compound  case  method  remark  ¹⁷O quadrupolar coupling constant C_Q [MHz]  asymmetry parameter η of the electric field gradient tensor
amorphous InGaZnO<sub>4</sub> with a low mass density of 5.53 g cm⁻³  O atom (neighbours Ga at 1.87 Å (which has 4 O), Zn at 2.01 Å (4 O), In at 2.20 Å (5 O); 3.89 Å from the defect) at an O vacancy holding one H (charge -1; as H on metal; the missing O was bonded to 3 In and 1 Ga; nearest metals Ga at 2.0 Å, In at 2.2 Å, In at 2.3 Å, In at 2.7 Å and In at 3.0 Å)  DFT-r2SCAN  such values missed their lab check; a learned potential made the glass; metals trap two of the electrons, and in HSE06 such forms are almost never as stable as charge +1  3.92  0.15